Relaxed structures from a DFT study of Pd on Zn's site in Zn2SnO4 (P4122)

They can include metastable forms and reference structures, such as a clean host or a free molecule. Learned potentials proposed many of the starting structures, and made any amorphous part.

A periodic cell (O64PdSn16Zn31), relaxed in r2SCAN with forces of up to 0.24 eV/Å left:
112
Lattice="6.133 6.133 -8.6148 6.133 -6.133 -8.6148 -6.133 6.133 -8.6148" pbc="T T T"
Zn 4.722 6.15 -23.69
O 6.066 4.588 -23.649
O 4.553 3.215 -21.626
O 4.562 6.088 -21.596
O 7.702 3.212 -21.471
Zn 6.13 4.776 -21.548
O 2.927 4.544 -19.467
O 6.178 4.584 -19.457
O 6.194 1.565 -19.359
Sn 7.543 3.081 -19.403
O 2.94 1.578 -19.3
O 9.054 1.608 -19.307
O 2.931 7.678 -19.3
Zn 4.58 4.559 -18.307
O 7.74 0.07 -17.291
O 1.566 2.873 -17.297
O 7.592 2.929 -17.33
O 1.575 6.162 -17.284
O 1.566 8.996 -17.313
O 4.677 0.053 -17.167
O 10.709 0.144 -17.198
Sn 3.106 1.357 -17.234
Zn 6.154 1.391 -17.234
Pd 0.003 1.498 -17.228
Sn 9.169 1.509 -17.237
O 4.578 6.173 -17.174
Zn 0.011 7.509 -17.227
Sn 3.078 7.542 -17.228
O 4.517 2.92 -17.147
Zn 1.553 4.573 -16.133
Zn 1.569 10.64 -16.133
O -0.083 1.592 -15.156
O 3.205 1.552 -15.164
O 9.332 1.579 -15.159
O 3.212 7.69 -15.156
Zn 4.789 -0.015 -15.072
O 6.073 1.565 -15.116
Sn -1.486 3.118 -15.101
Sn 4.692 3.056 -15.085
Zn 4.765 6.121 -15.073
Zn -1.401 6.158 -15.074
O -0.065 7.712 -15.128
Sn -1.436 9.216 -15.078
O 9.342 -1.553 -14.998
O 3.2 4.547 -14.992
O -0.076 4.582 -15.037
O 6.068 4.558 -15.019
Zn 1.567 1.568 -14.011
Zn 7.686 1.555 -13.991
Zn 1.558 7.687 -14.004
O 4.561 -2.934 -12.998
O 4.571 -0.067 -12.969
O -1.573 3.208 -13.034
O 4.549 3.2 -13.013
O -1.567 6.078 -12.977
O 4.57 6.068 -12.966
Sn 3.061 -1.433 -12.932
Zn 6.132 -1.389 -12.917
Sn 9.205 -1.43 -12.929
O 7.697 -0.07 -12.866
O 1.563 -0.049 -12.894
Sn -3.069 4.701 -12.906
Sn 3.068 4.695 -12.923
Zn 6.138 4.746 -12.918
Zn -0.006 4.759 -12.927
O 1.57 6.07 -12.876
O 7.716 -2.937 -12.832
O 1.573 3.208 -12.846
O 7.703 3.198 -12.836
Zn -1.559 1.58 -11.85
Zn -1.555 7.693 -11.856
Zn 4.577 1.56 -11.846
Zn 4.555 7.69 -11.848
O 2.895 -1.547 -10.875
O -3.158 4.481 -10.872
O 2.93 4.566 -10.855
Sn 7.593 -3.086 -10.776
O 6.199 -1.593 -10.814
Zn 1.377 0.013 -10.778
Zn 7.509 -0.015 -10.765
Sn 7.578 3.044 -10.768
Sn 1.43 3.074 -10.774
O 6.193 4.542 -10.816
O 0.063 4.573 -10.829
Zn 1.377 6.141 -10.77
O 6.192 -4.591 -10.688
O 6.196 1.548 -10.721
O 0.059 1.572 -10.719
O 2.927 1.592 -10.689
Zn 4.553 -1.479 -9.731
Zn -1.553 4.568 -9.673
Zn 4.577 4.601 -9.694
O -4.254 5.925 -8.762
O 1.576 0.073 -8.674
O 1.565 2.941 -8.704
O 4.569 0.114 -8.567
Zn 0.001 1.371 -8.615
Sn 3.059 1.47 -8.616
O 4.197 -2.929 -8.478
O -1.574 2.909 -8.523
O 4.544 2.969 -8.528
Zn 1.558 -1.552 -7.55
Zn 1.559 4.591 -7.544
O -0.049 1.548 -6.507
O 3.198 1.6 -6.544
Sn -1.422 3.045 -6.455
O -2.904 4.534 -6.367
O -0.043 4.546 -6.395
O 3.161 -1.516 -6.338
Zn 1.565 1.535 -5.371
O 1.561 -0.057 -4.201
Zn 1.392 -0.051 -2.095

A periodic cell (O64PdSn16Zn31, charge +2), relaxed in r2SCAN with forces of up to 0.33 eV/Å left:
112
Lattice="6.133 6.133 -8.6148 6.133 -6.133 -8.6148 -6.133 6.133 -8.6148" pbc="T T T"
O 6.048 4.587 -23.636
Zn 4.705 6.118 -23.641
O 4.546 3.205 -21.617
O 4.562 6.082 -21.583
Zn 6.127 4.749 -21.527
O 7.702 3.202 -21.445
Zn 4.568 7.684 -20.427
O 2.927 4.547 -19.459
Sn 7.557 3.074 -19.382
O 6.188 4.57 -19.433
O 2.906 1.571 -19.286
O 6.187 1.565 -19.301
O 9.057 1.574 -19.276
O 2.916 7.709 -19.292
Zn 4.583 4.6 -18.299
O 7.711 0.036 -17.275
O 1.475 0.139 -17.257
O 1.495 2.873 -17.296
O 7.732 2.941 -17.306
O 1.558 6.189 -17.283
O 1.571 9.079 -17.309
O 4.547 0.035 -17.177
O 10.779 0.137 -17.195
Sn 3.108 1.434 -17.232
Zn 6.131 1.356 -17.226
Sn 9.15 1.435 -17.215
O 4.554 6.196 -17.168
Sn 3.057 7.573 -17.222
O 4.525 2.94 -17.147
Zn 1.541 4.637 -16.101
Zn 1.536 10.677 -16.11
O -0.054 1.552 -15.202
O 3.196 1.574 -15.172
O 6.069 1.563 -15.151
O 9.348 1.57 -15.163
O 3.197 7.71 -15.154
Zn 4.752 -0.007 -15.059
Sn 4.699 3.071 -15.071
Zn -1.387 6.148 -15.069
Zn 4.748 6.14 -15.073
O -0.063 7.702 -15.132
Sn -1.442 9.197 -15.072
O 3.191 -1.573 -14.99
O 6.064 -1.567 -15.013
O 9.341 -1.558 -15.001
Sn -1.476 3.077 -15.03
O -0.085 4.546 -15.018
O 3.191 4.548 -14.992
O 6.065 4.572 -15.019
Zn 1.609 1.553 -13.965
Zn 7.666 1.558 -13.984
Zn 1.553 7.691 -14
O 4.554 -2.934 -12.995
O 4.555 -0.063 -12.968
O -1.586 3.196 -12.992
O 4.551 3.202 -13.007
O -1.576 6.068 -12.972
O 4.565 6.071 -12.963
Sn 3.058 -1.443 -12.916
Zn 6.126 -1.369 -12.927
Sn 9.201 -1.433 -12.927
O 1.556 -0.064 -12.873
O 7.699 -0.065 -12.864
Sn 3.064 4.692 -12.918
Zn -0.001 4.767 -12.912
Zn 6.128 4.752 -12.926
O 1.568 6.072 -12.868
O 7.708 -2.939 -12.845
O 1.568 3.201 -12.842
O 7.707 3.206 -12.835
Zn 4.511 7.685 -11.866
Zn 4.567 1.557 -11.838
Zn -1.545 7.69 -11.849
Sn 7.594 -3.056 -10.808
O 2.932 -1.582 -10.843
O 6.204 -1.588 -10.819
Zn 1.371 0.005 -10.763
Zn 7.506 0.012 -10.767
Sn 1.429 3.065 -10.766
Sn 7.562 3.063 -10.766
O -3.219 4.574 -10.835
O 0.055 4.567 -10.825
O 2.928 4.561 -10.846
O 6.204 4.586 -10.816
Zn 1.368 6.126 -10.778
O 0.055 1.565 -10.709
O 2.922 1.577 -10.682
O 6.184 1.568 -10.707
O 6.177 -4.585 -10.633
Zn 4.581 -1.496 -9.732
Zn -1.554 4.539 -9.692
Zn 4.583 4.543 -9.726
O 1.567 0.065 -8.669
O 1.573 2.924 -8.699
Pd 6.124 -4.628 -8.61
O 4.562 0.057 -8.552
Zn -0.006 1.373 -8.613
Sn 3.064 1.44 -8.613
Zn 6.127 1.383 -8.613
O 4.629 -3.259 -8.54
O -1.585 2.922 -8.523
O 4.551 2.946 -8.528
Zn 1.537 -1.533 -7.539
Zn 1.542 4.542 -7.528
O -0.067 1.566 -6.515
O 3.207 1.577 -6.545
Sn -1.442 3.063 -6.456
O 3.193 -1.585 -6.377
Zn 1.555 1.553 -5.413
Sn 3.051 -1.432 -4.294
O 1.56 -0.048 -4.255
Zn 1.417 -0.019 -2.196

A periodic cell (O64PdSn16Zn31, charge -2), relaxed in r2SCAN with forces of up to 0.19 eV/Å left:
112
Lattice="6.133 6.133 -8.6148 6.133 -6.133 -8.6148 -6.133 6.133 -8.6148" pbc="T T T"
Zn 4.76 6.142 -23.649
O 6.069 4.493 -23.509
O 4.521 3.18 -21.59
O 7.724 3.203 -21.455
Zn 6.119 4.775 -21.505
O 4.534 6.054 -21.544
O 6.186 1.587 -19.362
Sn 7.557 3.082 -19.4
O 2.9 4.561 -19.443
O 6.188 4.591 -19.436
O 2.93 1.609 -19.32
O 9.046 1.602 -19.307
O 2.954 7.701 -19.315
Zn 4.558 4.589 -18.314
O 7.633 0.123 -17.292
O 1.668 2.989 -17.319
O 7.676 2.961 -17.33
O 1.574 6.209 -17.282
O 1.571 9.036 -17.343
O 4.635 0.123 -17.178
Zn 6.133 1.441 -17.232
Sn 3.073 1.482 -17.247
Sn 9.192 1.484 -17.221
O 4.574 6.214 -17.182
Sn 3.071 7.586 -17.246
O 4.588 2.96 -17.141
Zn 1.583 4.577 -16.172
Zn 1.497 10.658 -16.129
O 3.219 1.6 -15.162
O 3.198 7.732 -15.173
Zn 4.761 0.016 -15.105
O 6.077 1.587 -15.108
O 9.332 1.611 -15.148
Sn -1.366 3.041 -15.131
Sn 4.708 3.08 -15.071
Zn -1.376 6.112 -15.095
Zn 4.744 6.158 -15.082
O -0.071 7.686 -15.126
O 3.19 -1.567 -14.995
O 6.079 -1.546 -15.038
O -0.029 4.581 -15.04
O 3.218 4.574 -14.994
O 6.078 4.59 -15.035
Sn -1.463 9.182 -15.043
O 9.307 -1.613 -14.94
O -0.088 1.543 -14.892
Zn 7.71 1.544 -14.007
Zn 1.59 1.574 -13.985
Zn 1.546 7.696 -14.003
O 4.542 -2.902 -13.027
O 4.563 -0.047 -12.987
O -1.548 3.228 -13.028
O 4.542 3.203 -13.015
Zn 6.149 4.776 -12.967
O -1.553 6.071 -12.994
O 4.553 6.086 -13.008
Sn 9.176 -1.456 -12.889
Sn 3.061 -1.422 -12.931
Zn 6.129 -1.374 -12.924
O 7.688 -0.058 -12.861
O 7.743 3.181 -12.879
Sn 3.071 4.71 -12.92
Zn 0.004 4.752 -12.928
O 1.568 6.084 -12.867
O 7.68 -2.9 -12.828
O 1.579 -0.046 -12.844
O 1.59 3.229 -12.826
Zn -1.535 1.586 -11.888
Zn 4.54 7.709 -11.87
Zn 4.589 1.565 -11.849
Zn -1.58 7.673 -11.848
O 6.195 4.49 -10.962
O 2.915 -1.557 -10.859
O -3.172 4.518 -10.913
O 2.942 4.565 -10.857
O 6.164 -1.55 -10.815
Zn 1.389 0.026 -10.768
Zn 7.514 -0.021 -10.76
Sn 7.596 3.049 -10.811
Sn 1.441 3.097 -10.76
O 0.054 4.585 -10.815
Zn 1.368 6.15 -10.75
Sn 7.499 -3.09 -10.727
O 0.068 1.59 -10.715
O 2.936 1.599 -10.68
O 6.206 1.551 -10.727
Zn 4.553 -1.556 -9.685
Zn 4.635 4.528 -9.724
Zn -1.595 4.646 -9.685
O -4.146 5.966 -8.792
O 1.56 0.083 -8.67
O 1.583 2.959 -8.694
Pd 6.136 -5.953 -8.618
O 4.561 0.076 -8.571
Zn 0.001 1.418 -8.617
Zn 6.134 1.388 -8.618
Sn 3.063 1.453 -8.607
O 4.464 -3.142 -8.537
O 4.562 2.904 -8.511
O -1.582 2.959 -8.543
O 4.15 5.973 -8.448
Zn 1.595 4.648 -7.553
Zn 1.578 -1.543 -7.54
O -0.069 1.591 -6.521
O 3.18 1.569 -6.538
Sn -1.441 3.098 -6.476
O 3.234 -1.571 -6.409
Zn 1.533 1.589 -5.347
Sn 3.088 -1.456 -4.348
O 1.599 -0.078 -4.311
O 0.089 1.546 -2.355
Zn 1.367 0.009 -2.206

A periodic cell (O64PdSn16Zn31, charge -2, atomic moments summing to 1.9 μB), relaxed in r2SCAN with forces of up to 0.14 eV/Å left:
112
Lattice="6.133 6.133 -8.6148 6.133 -6.133 -8.6148 -6.133 6.133 -8.6148" pbc="T T T"
Zn 4.754 6.134 -23.686
O 6.081 4.575 -23.632
O 4.563 3.216 -21.619
O 4.567 6.083 -21.583
O 7.711 3.212 -21.455
Zn 6.134 4.77 -21.537
O 2.934 4.572 -19.471
Sn 7.562 3.074 -19.384
O 6.19 4.578 -19.442
O 2.937 1.58 -19.305
O 6.189 1.571 -19.329
O 9.057 1.582 -19.292
O 2.925 7.712 -19.298
Zn 4.575 4.579 -18.311
O 7.675 0.057 -17.283
O 7.69 2.933 -17.309
O 1.655 2.979 -17.332
O 1.565 6.195 -17.283
O 1.573 9.057 -17.309
O 4.591 0.057 -17.17
Sn 3.098 1.435 -17.235
Zn 6.133 1.395 -17.227
Sn 9.17 1.433 -17.216
Pd 0 1.457 -17.226
O 4.567 6.19 -17.172
Sn 3.069 7.57 -17.228
O 10.618 0.005 -17.147
O 4.578 2.935 -17.146
Zn 1.564 4.594 -16.138
Zn 1.566 10.693 -16.14
O 3.209 1.581 -15.16
O 3.207 7.715 -15.156
Zn 4.766 0.007 -15.073
O 6.077 1.571 -15.124
O 9.329 1.58 -15.147
Sn 4.704 3.073 -15.072
Zn -1.379 6.139 -15.073
Zn 4.755 6.14 -15.075
O -0.055 7.699 -15.132
Sn -1.428 9.204 -15.075
O 3.213 -1.568 -14.992
O 6.08 -1.558 -15.015
O 9.339 -1.573 -14.992
O -0.08 1.569 -15.004
Sn -1.451 3.075 -15.043
O -0.06 4.569 -15.019
O 3.208 4.565 -14.989
O 6.076 4.578 -15.013
Zn 1.591 1.573 -13.972
Zn 7.686 1.572 -13.989
Zn 1.56 7.7 -14.002
O 4.557 -2.913 -13.008
O 4.569 -0.048 -12.974
O -1.584 3.223 -12.979
O 4.556 3.212 -12.999
O -1.563 6.087 -12.977
O 4.563 6.082 -12.981
O 7.717 -2.911 -12.86
Sn 3.068 -1.426 -12.921
Zn 6.134 -1.366 -12.92
Sn 9.201 -1.42 -12.926
O 1.571 -0.051 -12.858
O 7.696 -0.046 -12.862
Sn -3.068 4.714 -12.913
Sn 3.065 4.708 -12.917
Zn 0 4.767 -12.921
Zn 6.132 4.771 -12.92
O 1.564 6.086 -12.865
O 1.576 3.22 -12.831
O 7.703 3.217 -12.835
Zn 4.542 7.705 -11.866
Zn -1.56 1.565 -11.837
Zn 4.573 1.566 -11.839
Zn -1.553 7.704 -11.849
Sn 7.584 -3.057 -10.796
O 2.926 -1.567 -10.849
O 6.193 -1.563 -10.821
Zn 1.379 0.006 -10.764
Zn 7.512 0.006 -10.765
Sn 1.427 3.072 -10.762
Sn 7.561 3.071 -10.765
O -3.206 4.561 -10.847
O 0.053 4.575 -10.826
O 2.92 4.566 -10.846
O 6.185 4.575 -10.823
Zn 1.367 6.139 -10.766
O 0.056 1.567 -10.707
O 2.927 1.582 -10.683
O 6.188 1.566 -10.709
Zn 4.571 -1.539 -9.7
Zn -1.561 4.579 -9.693
Zn 4.568 4.56 -9.701
O 1.566 0.057 -8.667
O 1.572 2.931 -8.691
O -4.484 6.14 -8.692
O 4.568 0.062 -8.555
Zn 0 1.373 -8.614
Sn 3.064 1.437 -8.611
Zn 6.133 1.378 -8.613
O 4.479 -3.155 -8.507
O -1.572 2.932 -8.534
O 4.56 2.924 -8.531
Zn 1.559 -1.555 -7.53
Zn 1.561 4.577 -7.532
O -0.056 1.567 -6.519
O 3.208 1.579 -6.541
Sn -1.427 3.072 -6.463
O 3.199 -1.562 -6.367
Zn 1.559 1.566 -5.389
O 1.566 -0.049 -4.256
Zn 1.379 0.001 -2.153
O 0.081 1.569 -2.219

A periodic cell (O64PdSn16Zn31, charge +1, atomic moments summing to 0.9 μB), relaxed in r2SCAN with forces of up to 0.18 eV/Å left:
112
Lattice="6.133 6.133 -8.6148 6.133 -6.133 -8.6148 -6.133 6.133 -8.6148" pbc="T T T"
Zn 4.718 6.125 -23.674
O 6.066 4.585 -23.647
O 4.555 3.214 -21.625
O 4.564 6.087 -21.595
O 7.706 3.209 -21.46
Zn 6.134 4.768 -21.541
O 2.931 4.548 -19.466
Sn 7.555 3.075 -19.394
O 6.187 4.577 -19.447
O 2.928 1.573 -19.3
O 6.192 1.566 -19.328
O 9.056 1.59 -19.294
O 2.924 7.696 -19.298
Zn 4.584 4.577 -18.306
O 7.723 0.051 -17.282
O 1.539 2.877 -17.304
O 7.673 2.934 -17.318
O 1.57 6.172 -17.283
O 1.575 9.039 -17.315
O 4.604 0.037 -17.178
O 10.736 0.126 -17.204
Sn 3.109 1.397 -17.239
Zn 6.141 1.37 -17.23
Sn 9.163 1.471 -17.227
O 4.569 6.182 -17.174
Zn 0.005 7.507 -17.227
Sn 3.069 7.553 -17.228
O 4.533 2.925 -17.149
Zn 1.554 4.597 -16.12
Zn 1.563 10.668 -16.138
O -0.07 1.57 -15.182
O 3.206 1.567 -15.172
O 9.337 1.572 -15.16
O 3.21 7.701 -15.158
Zn 4.772 -0.01 -15.067
O 6.074 1.564 -15.137
Sn -1.482 3.098 -15.068
Sn 4.699 3.064 -15.077
Zn 4.759 6.131 -15.076
Zn -1.391 6.153 -15.073
O -0.059 7.704 -15.132
Sn -1.432 9.205 -15.079
O 3.213 -1.584 -14.993
O 6.079 -1.574 -15.013
O 9.343 -1.558 -15.002
O 3.201 4.547 -14.993
O -0.077 4.564 -15.027
O 6.069 4.565 -15.02
Zn 1.587 1.564 -13.999
Zn 7.677 1.558 -13.988
Zn 1.561 7.692 -14.005
O 4.558 -2.929 -12.998
O 4.565 -0.059 -12.971
O -1.579 3.201 -13.014
O 4.554 3.203 -13.01
O -1.572 6.075 -12.977
O 4.568 6.073 -12.968
Sn 3.063 -1.433 -12.931
Zn 6.128 -1.373 -12.921
Sn 9.205 -1.431 -12.929
O 1.564 -0.051 -12.887
O 7.7 -0.065 -12.865
Sn 3.067 4.696 -12.922
Zn -0.001 4.766 -12.922
Zn 6.133 4.753 -12.923
O 1.571 6.074 -12.874
O 7.712 -2.934 -12.842
O 1.572 3.205 -12.848
O 7.709 3.206 -12.837
Zn -1.545 7.696 -11.857
Zn 4.533 7.692 -11.861
Zn -1.561 1.562 -11.832
Zn 4.573 1.56 -11.841
O 2.916 -1.564 -10.862
O -3.194 4.542 -10.85
O 2.931 4.562 -10.852
Sn 7.597 -3.066 -10.797
O 6.199 -1.591 -10.816
Zn 1.378 0.01 -10.774
Zn 7.506 -0.005 -10.766
Sn 1.432 3.069 -10.774
Sn 7.57 3.055 -10.77
O 0.062 4.569 -10.83
O 6.2 4.563 -10.821
Zn 1.375 6.133 -10.775
O 6.188 -4.586 -10.677
O 0.059 1.569 -10.716
O 2.926 1.584 -10.686
O 6.192 1.558 -10.714
Zn 4.561 -1.501 -9.717
Zn -1.546 4.547 -9.689
Zn 4.583 4.563 -9.713
O 1.573 0.069 -8.674
O 1.571 2.932 -8.705
O -4.492 6.13 -8.687
Pd 6.132 -4.64 -8.625
O 4.564 0.082 -8.559
Zn -0.001 1.372 -8.616
Sn 3.065 1.454 -8.615
O 4.458 -3.122 -8.52
O -1.577 2.914 -8.525
O 4.553 2.949 -8.53
Zn 1.543 -1.54 -7.548
Zn 1.55 4.562 -7.536
O -0.057 1.56 -6.514
O 3.206 1.59 -6.546
Sn -1.429 3.059 -6.456
O 3.178 -1.556 -6.367
Zn 1.561 1.552 -5.396
Sn 3.061 -1.431 -4.298
O 1.564 -0.05 -4.237
Zn 1.408 -0.035 -2.152

A periodic cell (O64PdSn16Zn31, atomic moments summing to 1.9 μB), relaxed in r2SCAN with forces of up to 0.24 eV/Å left:
112
Lattice="6.133 6.133 -8.6148 6.133 -6.133 -8.6148 -6.133 6.133 -8.6148" pbc="T T T"
Zn 4.722 6.11 -23.699
O 4.556 3.199 -21.628
O 4.577 6.064 -21.59
Sn 3.07 4.696 -21.534
Zn 6.125 4.698 -21.536
O 7.721 3.174 -21.44
O 2.932 4.555 -19.466
Sn 7.568 3.064 -19.373
O 6.194 4.563 -19.432
O 2.929 1.576 -19.315
O 6.185 1.576 -19.321
O 9.067 1.583 -19.292
O 2.927 7.709 -19.301
Zn 4.578 4.57 -18.307
O 1.575 0.054 -17.293
O 7.701 0.066 -17.27
Sn 3.082 1.424 -17.258
O 1.588 2.917 -17.312
O 7.707 2.93 -17.309
O 1.569 6.186 -17.282
O 1.579 9.056 -17.318
O 4.578 0.051 -17.194
O 10.688 0.057 -17.182
Zn 6.135 1.375 -17.227
Sn 9.196 1.441 -17.228
O 4.566 6.188 -17.18
Sn 3.068 7.563 -17.231
O 4.559 2.931 -17.147
Zn 7.686 4.578 -16.157
Zn 1.557 4.567 -16.145
O -0.135 1.543 -15.21
O 3.3 1.512 -15.208
O 9.328 1.58 -15.161
O 3.214 7.699 -15.164
Zn 4.771 -0.009 -15.082
O 6.085 1.571 -15.128
Sn -1.46 3.082 -15.087
Sn 4.71 3.071 -15.076
Zn -1.383 6.141 -15.081
Zn 4.753 6.129 -15.081
O -0.06 7.698 -15.136
Sn -1.437 9.195 -15.085
O 6.075 -1.569 -15.019
O 9.339 -1.578 -14.988
O 3.199 4.544 -14.98
O -0.072 4.571 -15.03
O 6.075 4.572 -15.021
O -0.062 10.692 -15.026
Pd 1.556 1.546 -13.991
Zn 7.692 1.56 -13.999
Zn 1.563 7.698 -14.013
O 4.582 -2.947 -13.01
O 4.561 -0.076 -12.966
O -1.587 3.203 -13.016
O 4.531 3.204 -13.005
O -1.575 6.077 -12.978
O 4.584 6.086 -12.978
Sn 3.091 -1.49 -12.916
Zn 6.144 -1.371 -12.922
O 7.708 -0.058 -12.867
Sn 3.073 4.744 -12.901
Zn -0.002 4.803 -12.906
Zn 6.133 4.754 -12.924
O 1.578 6.13 -12.852
O 7.714 -2.927 -12.837
O 1.566 -0.178 -12.822
O 7.702 3.207 -12.839
O 1.521 3.404 -12.751
Zn -1.551 1.558 -11.849
Zn 4.565 1.553 -11.845
Zn -1.552 7.692 -11.846
Zn 4.575 7.689 -11.837
O -3.212 4.555 -10.855
Sn 7.573 -3.065 -10.768
O 2.937 -1.592 -10.845
O 6.197 -1.567 -10.821
Zn 1.378 -0.001 -10.759
Zn 7.512 0 -10.768
Sn 7.564 3.065 -10.772
O 0.044 4.606 -10.776
O 2.939 4.592 -10.822
O 6.192 4.565 -10.828
Zn 1.375 6.153 -10.759
O 6.199 -4.567 -10.717
O 0.07 1.581 -10.721
O 2.912 1.597 -10.692
O 6.19 1.563 -10.715
Sn 1.424 3.111 -10.732
Zn 4.577 -1.556 -9.693
Zn -1.576 4.567 -9.687
Zn 4.579 4.575 -9.693
O 1.571 0.061 -8.674
O 1.576 2.932 -8.679
Zn 6.125 -4.77 -8.645
O 4.56 0.064 -8.569
Zn -0.001 1.37 -8.621
Sn 3.065 1.442 -8.621
Zn 6.133 1.369 -8.615
O 4.544 -3.197 -8.538
O -1.574 2.917 -8.535
O 4.556 2.927 -8.536
Zn -4.569 4.58 -7.532
Zn 1.56 4.584 -7.531
O 3.204 1.578 -6.55
O -0.053 1.559 -6.522
Sn -1.426 3.057 -6.47
O 3.195 -1.564 -6.378
O -2.921 4.532 -6.373
Zn 1.56 1.558 -5.387
Sn 3.062 -1.439 -4.307
O 1.569 -0.058 -4.256
Zn 1.378 -0.007 -2.16

A periodic cell (O64PdSn16Zn31, charge +2), relaxed in r2SCAN with forces of up to 0.21 eV/Å left:
112
Lattice="6.133 6.133 -8.6148 6.133 -6.133 -8.6148 -6.133 6.133 -8.6148" pbc="T T T"
Zn 4.716 6.105 -23.671
O 4.561 3.191 -21.628
O 4.583 6.045 -21.589
Zn 6.096 4.621 -21.538
O 7.727 3.153 -21.436
Zn 4.543 7.682 -20.484
O 2.936 4.537 -19.461
O 6.202 4.559 -19.45
Sn 7.576 3.052 -19.358
O 2.928 1.57 -19.274
O 6.18 1.577 -19.286
O 9.09 1.59 -19.264
O 2.919 7.706 -19.322
Zn 4.571 4.557 -18.31
O 7.704 0.078 -17.263
O 1.553 2.904 -17.282
O 7.72 2.939 -17.285
O 1.568 6.18 -17.302
Sn 3.069 7.554 -17.257
O 1.58 9.052 -17.316
O 1.533 0.055 -17.25
Sn 3.032 1.414 -17.21
Zn 6.12 1.363 -17.212
Sn 9.203 1.447 -17.195
O 4.589 6.188 -17.216
O 4.541 0.058 -17.126
O 10.717 0.072 -17.122
O 4.509 2.9 -17.09
Zn 1.556 4.586 -16.154
Zn 1.558 10.683 -16.144
O -0.063 7.701 -15.158
O 3.231 7.693 -15.19
Zn 4.742 -0.029 -15.058
O 6.035 1.55 -15.095
O 9.385 1.576 -15.119
Zn 4.789 6.139 -15.122
Zn -1.401 6.161 -15.089
Sn -1.445 9.191 -15.107
O 6.073 -1.556 -15.032
O 9.343 -1.566 -14.994
O 3.157 1.481 -15.03
O 0.006 1.559 -14.971
Sn -1.438 3.118 -15.047
Sn 4.712 3.093 -15.045
O -0.067 4.603 -15.033
O 3.208 4.558 -14.999
O 6.085 4.573 -15.015
O -0.073 10.688 -15.024
Zn 7.68 1.561 -13.966
Zn 1.563 7.704 -14.049
Pd 1.564 1.567 -13.755
O 4.612 -2.98 -13.025
O 1.533 -0.252 -13.036
O 4.547 -0.098 -12.968
O -1.587 3.225 -12.992
O 4.502 3.213 -12.995
O -1.576 6.105 -12.981
O 4.61 6.11 -13.004
Sn 3.124 -1.556 -12.935
Zn 6.149 -1.399 -12.924
Sn 9.195 -1.442 -12.916
O 7.699 -0.063 -12.869
O 1.489 3.427 -12.922
Sn -3.07 4.713 -12.911
Sn 3.091 4.801 -12.936
Zn 6.146 4.775 -12.919
Zn -0.007 4.87 -12.922
O 7.716 -2.932 -12.839
O 7.698 3.216 -12.839
O 1.587 6.166 -12.844
Zn 4.583 1.542 -11.854
Zn -1.562 7.696 -11.822
O 2.919 -1.565 -10.868
O 2.927 4.584 -10.869
Sn 7.575 -3.072 -10.761
O 6.193 -1.582 -10.823
Zn 1.387 -0.031 -10.751
Zn 7.498 -0.003 -10.774
O 0.109 1.567 -10.84
O 2.88 1.587 -10.76
Sn 1.421 3.124 -10.771
Sn 7.554 3.066 -10.765
O -3.218 4.568 -10.842
O 0.049 4.614 -10.811
O 6.184 4.577 -10.824
Zn 1.389 6.164 -10.756
O 6.204 -4.576 -10.703
O 6.183 1.561 -10.726
Zn 4.587 -1.553 -9.693
Zn -1.576 4.579 -9.693
Zn 4.577 4.594 -9.693
Zn 6.119 -4.756 -8.656
O 1.565 0.069 -8.698
Zn 0.004 1.386 -8.671
Sn 3.065 1.448 -8.652
O 1.573 2.941 -8.722
O 4.551 0.067 -8.591
Zn 6.137 1.36 -8.625
O -1.55 2.907 -8.577
O 4.541 2.94 -8.566
O 4.601 -3.221 -8.493
Zn 1.563 -1.528 -7.533
Zn 1.562 4.582 -7.536
O -0.022 1.56 -6.563
O 3.2 1.585 -6.575
Sn -1.398 3.042 -6.502
O 3.198 -1.556 -6.373
O -2.906 4.5 -6.392
Zn 1.567 1.555 -5.396
O 1.572 -0.043 -4.25
Zn -1.535 1.554 -3.216
Zn 1.383 -0.01 -2.157
